Calculated properties

otherwise H-passivated Si(001)-2×1 surface, reaction SiF4(g) → SiF3* + F* (dissociative adsorption) at neighbouring atoms of two dimers in one row (bare Si and bare Si), 2.36 nm² surface cell by transition-state theory on RPBE//r²SCAN+rVV10 (remark: r2SCAN+rVV10 missed its lab check on barriers) => log10 r (r in s⁻¹ per free site), from the gas phase at 1 Torr and 400 °C -2.5, log10 r (r in s⁻¹ per free site), from the gas phase at 1 Torr and 600 °C -1.3, log10 r (r in s⁻¹ per free site), from the gas phase at 1 Torr and 800 °C -0.5, log10 r (r in s⁻¹ per free site), from the gas phase at 1 Torr and 1000 °C 0.1
Ge(110), with one H on each top Ge atom, etch step (*Ge)(*GeH)GeF2 + HCl(g) → (*GeH)GeClF2 + *GeH (HCl breaking the Ge-Ge back bond; once the site has reacted with 1 HF), 1.36 nm² cell by transition-state theory on rev-vdW-DF2//r²SCAN+rVV10 (remark: r2SCAN+rVV10 missed its lab check on barriers) => log₁₀ of the barrier-crossing rate (s⁻¹ per free site) from the gas phase at 25 °C and 1 Torr -19.4, log₁₀ of the barrier-crossing rate (s⁻¹ per free site) from the gas phase at 250 °C and 1 Torr -9.8, log₁₀ of the barrier-crossing rate (s⁻¹ per free site) from the gas phase at 600 °C and 1 Torr -4.6, log10 of the forward rate constant (s⁻¹) at 25 °C, starting from the adsorbed reactant -13.7, log10 of the forward rate constant (s⁻¹) at 250 °C, starting from the adsorbed reactant -2.6
hydroxylated HfO2(-111) of the monoclinic phase, with 2.3 terminal and 2.3 bridging OH groups per nm², reaction O-H* + ZnMe2 → O-ZnMe* + CH4 (first ligand exchange), 1.31 nm² supercell by transition-state theory on r²SCAN+rVV10 (remark: this method missed its lab check on barriers; the reference surface relaxed to a lower form) => log10 of the barrier-crossing rate in s⁻¹ per vacant site from the gas phase at 400 °C and 1 Torr 4.6, log_10 k(100 °C) for barrier crossing by the adsorbed reactant (k in s⁻¹) 2.4, log_10 k(200 °C) for barrier crossing by the adsorbed reactant (k in s⁻¹) 4.8, log_10 k(300 °C) for barrier crossing by the adsorbed reactant (k in s⁻¹) 6.3, log_10 k(400 °C) for barrier crossing by the adsorbed reactant (k in s⁻¹) 7.4
diamond (111) (H-terminated apart from the reacting site), reaction NH3(g) → NH2* + H* (dissociative adsorption) at two neighbouring top atoms (bare C and bare C), 0.88 nm² surface cell by transition-state theory on r²SCAN+rVV10 (remark: this method missed its lab check on barriers; a spin crossing wasn't calculated; a structure isn't fully relaxed; its electronic state is in doubt) => log10 r (r in s⁻¹ per free site), from the gas phase at 1 Torr and 700 °C 2.3, log10 r (r in s⁻¹ per free site), from the gas phase at 1 Torr and 900 °C 2.6, log10 r (r in s⁻¹ per free site), from the gas phase at 1 Torr and 1100 °C 2.9
TiO2(101) (anatase), bare, reaction NH3 → NH2* + H* (dissociative adsorption), 1.16 nm² supercell by transition-state theory on r²SCAN+rVV10 (remark: this method missed its lab check on barriers) => log10 of the barrier-crossing rate in s⁻¹ per vacant site from the gas phase at 400 °C and 1 Torr 2.5, log_10 k(100 °C) for barrier crossing by the adsorbed reactant (k in s⁻¹) -3.7, log_10 k(200 °C) for barrier crossing by the adsorbed reactant (k in s⁻¹) -0.4, log_10 k(300 °C) for barrier crossing by the adsorbed reactant (k in s⁻¹) 1.8, log_10 k(400 °C) for barrier crossing by the adsorbed reactant (k in s⁻¹) 3.3
(101) surface of α-cristobalite SiO2 with 4.9 Q³ silanols per nm², reaction O-NbF4* + H2O → O-NbF3(OH)* + HF (co-reactant's ligand exchange; following O-H* + NbF5 → O-NbF4* + HF; the grafted Nb is bonded to one O and one OH of the surface), 1.63 nm² supercell by transition-state theory on HSE06-D3(BJ)//r²SCAN+rVV10 with a ωB97M-V cluster correction (remark: r2SCAN+rVV10 missed its lab check on barriers; the products lie above the transition state) => log10 of the barrier-crossing rate in s⁻¹ per vacant site from the gas phase at 200 °C and 1 Torr 1.1, log10 of the barrier-crossing rate in s⁻¹ per vacant site from the gas phase at 300 °C and 1 Torr 1.2, log10 of the barrier-crossing rate in s⁻¹ per vacant site from the gas phase at 400 °C and 1 Torr 1.2, log_10 k(100 °C) for barrier crossing by the adsorbed reactant (k in s⁻¹) 0.8, log_10 k(200 °C) for barrier crossing by the adsorbed reactant (k in s⁻¹) 3.2, log_10 k(300 °C) for barrier crossing by the adsorbed reactant (k in s⁻¹) 4.7
clean (11-20) surface of AlN, reaction N2H4(g) → N2H3* + H* (dissociative adsorption; N2H3 goes to the Al atom and H to the N atom) at two bonded surface atoms (bare Al and bare N), 1.07 nm² supercell by transition-state theory on r²SCAN+rVV10 (remark: this method missed its lab check on barriers) => log10 of the barrier-crossing rate in s⁻¹ per vacant site from the gas phase at 1100 °C and 1 Torr 4.5, log10 of the barrier-crossing rate in s⁻¹ per vacant site from the gas phase at 1350 °C and 1 Torr 4.1, log10 of the barrier-crossing rate in s⁻¹ per vacant site from the gas phase at 1600 °C and 1 Torr 3.9, log_10 k(1100 °C) for barrier crossing by the adsorbed reactant (k in s⁻¹) 7.8, log_10 k(1350 °C) for barrier crossing by the adsorbed reactant (k in s⁻¹) 8.8, log_10 k(1600 °C) for barrier crossing by the adsorbed reactant (k in s⁻¹) 9.5
bare InAs(111)B-(2×2), reaction In(CH3)3(g) → In(CH3)2* + CH3* (dissociative adsorption) at two atoms of one trimer (bare As and bare As), 1.92 nm² surface cell by transition-state theory on ωB97M-V//r²SCAN+rVV10 (remark: r2SCAN+rVV10 missed its lab check on barriers) => log10 r (r in s⁻¹ per free site), from the gas phase at 1 Torr and 400 °C -5.7, log10 r (r in s⁻¹ per free site), from the gas phase at 1 Torr and 550 °C -4.5, log10 r (r in s⁻¹ per free site), from the gas phase at 1 Torr and 700 °C -3.7, base-10 logarithm of the rate constant (s⁻¹) at 400 °C, with the adsorbed state as the initial state 1.8, base-10 logarithm of the rate constant (s⁻¹) at 550 °C, with the adsorbed state as the initial state 3.7, base-10 logarithm of the rate constant (s⁻¹) at 700 °C, with the adsorbed state as the initial state 5.1